Calculated properties

compound & symmetry & theory & V$_{zz}$ at the As nucleus [×10²¹ V/m²] & asymmetry parameter η of the As EFG tensor & magnitude of the As quadrupole coupling constant [MHz] & position of the highest-frequency peak in the arsenic NQR spectrum [MHz] & V$_{zz}$ at the P nucleus [×10²¹ V/m²] & asymmetry parameter η of the P EFG tensor \\
\hline
Sn$_2$AsP & #38 & r2SCAN & -6.00 & 0.02 & 45.1 & 22.6 & -1.94 & 0.01 \\